interstitially incorporated In in amorphous LaAlO₃, +3 charge state, Fermi level at the middle of the gap, averaged over supercells using the most stable site in each by r2SCAN (remark: not checked against measurements; a learned potential made the glass) => solution energy (against bulk In) 0.90 eV, solution energy (against a free In atom) -1.50 eV
amorphous indium zinc oxide with an atomic In:Zn ratio of 1:2, O atom (bonded to 2 In and 2 Zn at 1.98 to 2.24 Å), pristine structure from quench run 6 by HSE06 on r2SCAN geometries (remark: such values missed their lab check; a learned potential made the glass) => quadrupole coupling C_Q of ¹⁷O 2.45 MHz
wurtzite AlN [P63mc], Ta on Al's site, charge +1, spin 1/2, about Cs symmetry, nucleus: Ta with 5 N at 1.96 to 2.78 Å, part of the defect and with the most spin by PBEsol on HSE06 geometries => net spin on the atom (in its Voronoi cell) 0.600 electrons
•N≡Ga3 dangling bond with an added H, near the interface of HfO₂ on GaN(0001), distance from interface 2 1.3 Å, within GaN, (0001̄) N-face in contact with HfO₂ by r2SCAN (remark: one site in one model; a lower structure may be missing; not checked against measurements) => binding energy (positive if bound) relative to a free H atom (charge 0 before and after) 4.56 eV, binding energy (positive if bound) relative to a free H atom (Fermi level at mid-gap of GaN) 4.36 eV, binding energy (positive if bound) relative to a free H atom (Fermi level at the CBM of GaN) 3.18 eV
acid hydrolysis of the Si–O bond in the SiO₂ cluster model Si(OSiH₃)(OH)₂-OSiH₃ by aqueous H₃O⁺, 1 M etchant, 6 more waters treated explicitly, associative channel, distinct from the lowest-lying path found by ωB97M-V/C-PCM//B3LYP-D4 (remark: this method missed its lab check; probably too high, as the hydronium must stay beside the bond) => Gibbs energy barrier at 25 °C (largest rise from the reactants or any minimum reached first) 88.7 kJ/mol
W substituting for Sc at the Σ11 (113)[1-10] symmetric tilt grain boundary in L12 Al3Sc, one solute atom per 1.11 nm² by r2SCAN (remark: not checked against measurements) => segregation energy from a substitutional site in bulk Al3Sc (negative if bound) (most stable site) -0.88 eV
GaAlAs₂ (space group P-4m2) with 12.5% of the Ga atoms replaced by Mg (1.4×10²¹ cm⁻³), ordered alloy phase, periodic dopants in the neutral charge state, undoped r2SCAN lattice vectors, spin-orbit effects omitted by HSE06 on r2SCAN geometries (remark: this method missed its lab check) => calculated change in the band gap on doping (between the host-like band edges) 0.122 eV
α-cristobalite SiO2(101) with 4.9 single silanols per nm², C atom (in a molecule with no bond to the surface; bonded to 3 C and Ir) of intact adsorbed (1,3-cyclohexadiene)(methylcyclopentadienyl)iridium, coverage 0.61 per nm² by r2SCAN on r2SCAN+rVV10 geometries => Bader charge of C (ground state) -0.09 e, Bader charge of C (with the core hole, counting its charge) -1.19 e, adsorbate's gain of Bader electrons with the core hole (which overstates the charge transfer) 0.05
interstitial H in amorphous In-W-Zn oxide (In:W:Zn = 3:1:2), 155-atom sample no. 5 by HSE06 + transition-state theory with r2SCAN prefactors (remark: a learned potential made the glass; the activation energy is too high, to judge by measurements on In-Ga-Zn oxides) => log10 of the defect's diffusivity in cm²/s (charge +1, at 100 °C) -17.6, log10 of the defect's diffusivity in cm²/s (charge +1, at 200 °C) -14.3, log10 of the defect's diffusivity in cm²/s (charge +1, at 300 °C) -12.2, log10 of the defect's diffusivity in cm²/s (charge +1, at 400 °C) -10.7
Tb-substituted Pbca ZrO₂ (antipolar orthorhombic), Tb/(all cations) = 18.8%, compensating O vacancy site fraction = 4.69%, zero pressure, one Zr₂₆Tb₆O₆₁ SQS by r2SCAN+rVV10 (remark: not checked against measurements; the polar phase is strongly distorted; a more distorted form of the stress-free polar phase is lower; the antipolar phase is strongly distorted; a more distorted form of the stress-free antipolar phase is lower) => energy relative to the polar Pca21 phase -13.1 meV per formula unit
monolayer MoS₂ capped with amorphous SiO₂, Si atom (bonded to 4 O at 1.58 to 1.80 Å; 2.7 Å from the defect's centre; 3.8 Å into the amorphous SiO2 from the interface) at an O vacancy (charge +2; 1.8 Å into the amorphous SiO2 from the interface) in a stack by r2SCAN ΔSCF on HSE06+D3(BJ) geometries (remark: atoms' shifts narrowly missed their lab check; one small model of the interface; includes a wider rearrangement of the stack; the frozen core made Si's shifts 12% too large in test molecules) => core-level Si 2p binding-energy shift (relative to the mean line inside the amorphous SiO2 without the defect) 2.09 eV
O₂ adsorbed on the Al-terminated NiAl(100) surface by detailed balance with unit sticking on RPBE//rev-vdW-DF2 (remark: the same calculation in rev-vdW-DF2 missed its lab check on binding energies; some starts fell apart, so it may be short-lived) => log10 of the desorption rate constant in s⁻¹ (200 °C) -18.3, log10 of the desorption rate constant in s⁻¹ (300 °C) -12.3, log10 of the desorption rate constant in s⁻¹ (400 °C) -8.2
bare Pt(111), surface Pt atom (bonded to 9 Pt, and to W of the adsorbate; 0.1 Å above the adsorbate-free surface's top heavy atom; one of 3 alike) beside the adsorbed product of the step WCl5 → WCl4* + Cl*, coverage 0.94 per nm² by r2SCAN+rVV10 (remark: the program warned about the relaxation's electronic state; the product may have lower forms) => shortest bond length Pt-Pt 2.75 Å, longest bond length Pt-Pt 2.85 Å, bond length Pt-W (to the adsorbate) 2.63 Å
second transition state for Ga–As bond cleavage in Ga(OH)₂(H₂O)-AsH₂ (GaAs cluster model) by HF in aqueous solution, 6 further explicit waters, etchant at 1 mol/L, a path on which the metal first binds the new group; at this point: 2 H transfers by B3LYP-D4/C-PCM => Ga-As distance (bond to the leaving group) 2.428 Å, magnitude of the imaginary frequency 880 cm-1
AlNb₃ [Pm3̄n], suspended (100)-oriented film, 1.76 nm in thickness,, 13 atomic layers thick, Al/Nb-terminated on both sides, at 300 K, current parallel to the better-conducting in-plane <100> axis by r2SCAN (remark: not checked against measurements; magnetic here, unlike the bulk, perhaps spuriously; functionals differ widely on its moments) => ballistic conductance per width (Fermi level shifted by -0.2 eV) 9.76 G₀/nm, ballistic conductance per width (Fermi level shifted by -0.1 eV) 9.08 G₀/nm, ballistic conductance per width (Fermi level shifted by +0.1 eV) 9.60 G₀/nm, ballistic conductance per width (Fermi level shifted by +0.2 eV) 9.49 G₀/nm
Si(111) surface terminated by one H per top-layer Si, after replacement of 5.2 per nm² of the H by Cl, one impact of a neutral 25 eV Ar atom, at normal incidence onto a 0 K slab, aimed 0.1 Å from the highest Si, flight line 0.10 Å from H (height 1.5 Å above the top) and 0.10 Å from Si (at the top) by r2SCAN molecular dynamics (remark: one trajectory, not a mean) => greatest recoil energy of any of the slab's H atoms 7.11 eV